Calculated properties

r2SCAN+rVV10 run on W2Sn3S3Se7 (P3m1) finished: density = 6.567 g/cm³, mean distance to the nearest neighbour = 2.598 Å, lattice constant a = 3.622 Å, lattice constant c = 30.55 Å, mean distance from the W site to its 6 nearest neighbours = 2.537 Å
r²SCAN run on Ca2HfO4 (I4/mmm) (remark: doubtful) finished: density = 5.415 g/cm³
r²SCAN run on Bi2PS2 (C2/m) finished: density = 6.680 g/cm³, mean distance to the nearest neighbour = 2.511 Å, lattice constant a = 10.73 Å, lattice constant b = 4.018 Å, lattice constant c = 12.79 Å, β of the conventional cell = 112.3 °
HSE run on Sn2NbVO8F2 (Cm) finished: density = 4.023 g/cm³, mean distance to the nearest neighbour = 1.836 Å, lattice constant a = 9.000 Å, lattice constant b = 6.852 Å, lattice constant c = 8.542 Å, β of the conventional cell = 120.9 °
r²SCAN run on HfFePb2O6 (Fm-3m) finished: density = 9.750 g/cm³, mean distance to the nearest neighbour = 2.123 Å, lattice constant a = 7.976 Å, mean distance from the Hf site to its 6 nearest neighbours = 2.055 Å
r²SCAN run on ScW5 (C2/m) finished: density = 16.21 g/cm³, mean distance to the nearest neighbour = 2.725 Å, lattice constant a = 10.20 Å, lattice constant b = 3.181 Å, lattice constant c = 6.424 Å, β of the conventional cell = 108.6 °
r²SCAN run on Bi2SiN2O2 (P-3m1) finished: density = 7.069 g/cm³, mean distance to the nearest neighbour = 2.004 Å, lattice constant a = 3.896 Å, lattice constant c = 9.045 Å, mean distance from the Si site to its 2 nearest neighbours = 1.599 Å
HSE06+D3 run on strontium bromide (R-3m) finished: density = 3.616 g/cm³, mean distance to the nearest neighbour = 3.061 Å, lattice constant a = 4.586 Å, lattice constant c = 37.43 Å, mean distance from the Br site to its 3 nearest neighbours = 3.062 Å [experimental value: SrBr2 (tetragonal, P4/n): density 4.216 g/cm³ (298 K)]
r²SCAN run on Mn4NbGa3 (I4/mmm) finished: density = 7.411 g/cm³, mean distance to the nearest neighbour = 2.631 Å, lattice constant a = 4.357 Å, lattice constant c = 12.32 Å, mean distance from the Mn site to its 14 nearest neighbours = 2.845 Å
GGA-PBEsol run on Nb2Co3Sn2 (R3m) finished: density = 9.246 g/cm³, mean distance to the nearest neighbour = 2.569 Å, lattice constant a = 4.246 Å, lattice constant c = 20.71 Å, mean distance from the Nb site to its first shell of neighbours = 2.723 Å
r²SCAN run on Cu2C2N2SeO (P3m1) finished: density = 3.331 g/cm³, mean distance to the nearest neighbour = 1.431 Å, lattice constant a = 3.811 Å, lattice constant c = 21.73 Å, mean distance from the O site to its first shell of neighbours = 1.255 Å
HSE run on Cs2PdF3Cl (Amm2) finished: density = 4.050 g/cm³, mean distance to the nearest neighbour = 2.335 Å, lattice constant a = 4.139 Å, lattice constant b = 10.39 Å, lattice constant c = 8.857 Å, mean distance from the Cl site to its first shell of neighbours = 2.275 Å
r²SCAN run on CoNi2Si4 (R-3m) finished: density = 5.397 g/cm³, mean distance to the nearest neighbour = 2.297 Å, lattice constant a = 3.575 Å, lattice constant c = 24.07 Å, mean distance from the Si site to its first shell of neighbours = 2.378 Å
rVV10 run on VZr3Se5Te3 (P3m1) finished: density = 5.689 g/cm³, mean distance to the nearest neighbour = 2.730 Å, lattice constant a = 3.831 Å, lattice constant c = 25.32 Å, mean distance from the Zr site to its 6 nearest neighbours = 2.787 Å
GGA-PBEsol run on Lu2Cu2S5 (P42/m) finished: density = 6.256 g/cm³, mean distance to the nearest neighbour = 2.408 Å, lattice constant a = 7.294 Å, lattice constant c = 6.359 Å, mean distance from the Lu site to its 8 nearest neighbours = 2.800 Å
r²SCAN run on Mg6ZnAl (P4/mmm) finished: density = 2.459 g/cm³, mean distance to the nearest neighbour = 3.045 Å, lattice constant a = 4.308 Å, lattice constant c = 8.668 Å, mean distance from the Zn site to its 12 nearest neighbours = 3.045 Å